Relaxed structures from a DFT study of gaseous Hf(allyl)(NMe2)3; name: (allyl)tris(dimethylamido)hafnium

They can include metastable forms and fragments. An ion may have rearranged or come apart. Learned potentials proposed many of the starting structures.

The neutral form of Hf(allyl)(NMe2)3 (9 C, 23 H, 1 Hf and 3 N atoms, singlet), relaxed in ωB97X-D3(BJ):
36
pbc="F F F"
Hf -0.023 -0.381 0.028
C -0.339 -2.668 0.301
C 0.411 -2.704 -0.933
C 1.66 -2.172 -1.084
H 0.243 -2.863 1.214
H -1.321 -3.149 0.306
H -0.139 -2.956 -1.852
H 2.279 -1.936 -0.208
H 2.137 -2.087 -2.062
C 1.078 -0.216 2.783
N 1.294 0.263 1.431
C 2.418 1.165 1.309
H 0.914 0.616 3.495
H 1.932 -0.815 3.158
H 0.181 -0.86 2.827
H 3.369 0.68 1.605
H 2.524 1.5 0.265
H 2.295 2.064 1.945
C -2.24 1.155 1.766
N -1.835 0.346 0.642
C -2.928 0.013 -0.246
H -1.372 1.389 2.402
H -2.995 0.645 2.398
H -2.685 2.118 1.442
H -2.563 -0.581 -1.107
H -3.417 0.915 -0.667
H -3.71 -0.594 0.253
C 0.077 2.073 -1.558
N 0.28 0.643 -1.731
C 0.549 0.313 -3.111
H 0.97 2.655 -1.86
H -0.783 2.449 -2.149
H -0.128 2.316 -0.501
H 1.502 0.755 -3.467
H 0.615 -0.776 -3.249
H -0.251 0.686 -3.783

The cation of Hf(allyl)(NMe2)3 (9 C, 23 H, 1 Hf and 3 N atoms, charge +1, doublet), relaxed in ωB97X-D3(BJ):
36
pbc="F F F"
Hf -0.086 -0.369 0.157
C 0.129 -2.754 0.641
C 0.182 -2.659 -0.745
C 1.057 -1.78 -1.421
H 1.033 -2.564 1.235
H -0.65 -3.342 1.131
H -0.671 -3.058 -1.311
H 2.05 -1.606 -0.979
H 1.024 -1.716 -2.511
C 0.402 1.256 2.679
N 0.953 0.289 1.738
C 2.31 -0.116 2.069
H 1.03 2.164 2.732
H 0.324 0.833 3.696
H -0.606 1.572 2.366
H 2.355 -0.612 3.056
H 2.704 -0.829 1.324
H 2.997 0.75 2.095
C -2.621 -0.497 -1.112
N -2.048 0.014 0.127
C -3.043 0.572 1.027
H -1.83 -0.906 -1.774
H -3.136 0.294 -1.687
H -3.341 -1.314 -0.93
H -2.577 0.901 1.966
H -3.812 -0.179 1.28
H -3.552 1.44 0.573
C -0.055 1.646 -2.437
N 0.707 1.056 -1.363
C 2.1 1.436 -1.355
H 0.059 2.744 -2.422
H 0.335 1.291 -3.409
H -1.117 1.391 -2.355
H 2.184 2.528 -1.21
H 2.644 0.93 -0.547
H 2.568 1.194 -2.326

The anion of Hf(allyl)(NMe2)3 (9 C, 23 H, 1 Hf and 3 N atoms, charge -1, doublet), relaxed in ωB97X-D3(BJ):
36
pbc="F F F"
Hf 0.122 -0.523 -0.025
C 0.233 -2.665 1.082
C -0.05 -2.846 -0.324
C 0.92 -2.324 -1.283
H 1.27 -2.848 1.417
H -0.527 -2.989 1.805
H -1.04 -3.19 -0.655
H 1.981 -2.566 -1.085
H 0.664 -2.419 -2.348
C 1.991 1.67 1.247
N 1.227 0.467 1.485
C 1.321 0.075 2.87
H 3.064 1.545 1.524
H 1.617 2.536 1.842
H 1.953 1.95 0.184
H 0.921 0.858 3.557
H 0.756 -0.851 3.049
H 2.375 -0.106 3.187
C -2.879 -0.413 -0.815
N -1.916 -0.088 0.202
C -2.506 0.561 1.341
H -2.381 -0.881 -1.682
H -3.416 0.487 -1.195
H -3.658 -1.126 -0.459
H -1.732 0.802 2.089
H -3.271 -0.073 1.847
H -3.017 1.516 1.072
C 1.454 0.757 -2.709
N 0.499 0.842 -1.638
C -0.148 2.131 -1.632
H 0.987 0.931 -3.709
H 2.27 1.514 -2.618
H 1.924 -0.238 -2.728
H -0.678 2.343 -2.59
H -0.897 2.187 -0.825
H 0.568 2.976 -1.482

The neutral form of Hf(allyl)(NMe2)2 (7 C, 17 H, 1 Hf and 2 N atoms, doublet), relaxed in ωB97X-D3(BJ):
27
pbc="F F F"
Hf -0.244 -0.219 0.093
C -1.367 -2.047 0.981
C -2.38 -1.103 0.597
C -2.409 -0.498 -0.7
H -1.098 -2.825 0.247
H -1.359 -2.408 2.013
H -2.887 -0.56 1.407
H -2.211 -1.147 -1.569
H -3.144 0.287 -0.896
C 0.953 -1.851 -2.243
N 1.099 -0.71 -1.362
C 2.281 0.076 -1.658
H 1.811 -2.547 -2.164
H 0.867 -1.545 -3.304
H 0.044 -2.424 -1.992
H 3.209 -0.518 -1.548
H 2.361 0.934 -0.968
H 2.264 0.478 -2.691
C -0.221 1.316 2.577
N 0.148 1.455 1.18
C 0.702 2.746 0.848
H -0.997 2.045 2.881
H 0.644 1.438 3.256
H -0.631 0.303 2.766
H 1.637 2.954 1.406
H 0.934 2.8 -0.229
H -0.006 3.568 1.072

The cation of Hf(allyl)(NMe2)2 (7 C, 17 H, 1 Hf and 2 N atoms, charge +1, singlet), relaxed in ωB97X-D3(BJ):
27
pbc="F F F"
Hf -0.06 -0.297 0.235
C -1.392 -2.048 1.031
C -2.356 -1.106 0.593
C -2.274 -0.48 -0.652
H -1.015 -2.767 0.284
H -1.457 -2.447 2.047
H -2.989 -0.633 1.357
H -1.873 -1.043 -1.509
H -2.943 0.347 -0.904
C 0.941 -1.923 -2.174
N 1.055 -0.725 -1.348
C 2.095 0.192 -1.815
H 1.886 -2.491 -2.184
H 0.685 -1.66 -3.215
H 0.154 -2.593 -1.792
H 3.084 -0.294 -1.808
H 2.156 1.077 -1.161
H 1.884 0.541 -2.84
C -0.375 1.317 2.496
N 0.267 1.411 1.185
C 0.92 2.691 0.95
H -1.173 2.069 2.619
H 0.353 1.432 3.316
H -0.847 0.32 2.633
H 1.73 2.862 1.678
H 1.349 2.728 -0.061
H 0.195 3.518 1.04

The anion of Hf(allyl)(NMe2)2 (7 C, 17 H, 1 Hf and 2 N atoms, charge -1, singlet), relaxed in ωB97X-D3(BJ):
27
pbc="F F F"
Hf 0.293 -0.345 0.048
C 2.397 -0.847 -0.586
C 1.949 -1.714 0.542
C 0.701 -2.527 0.451
H 2.543 -1.307 -1.585
H 3.267 -0.219 -0.341
H 2.46 -1.63 1.512
H 0.584 -3.232 -0.397
H 0.44 -3.04 1.389
C -1.96 0.914 -1.703
N -0.903 -0.065 -1.671
C -0.778 -0.765 -2.921
H -1.8 1.694 -2.485
H -2.958 0.463 -1.909
H -2.038 1.437 -0.733
H -0.545 -0.081 -3.771
H 0.036 -1.506 -2.867
H -1.709 -1.313 -3.198
C -0.147 2.493 1.484
N -0.111 1.06 1.574
C -0.278 0.566 2.916
H 0.643 2.986 2.096
H -1.12 2.922 1.819
H 0.01 2.815 0.439
H -0.229 -0.54 2.921
H -1.258 0.849 3.364
H 0.511 0.932 3.612
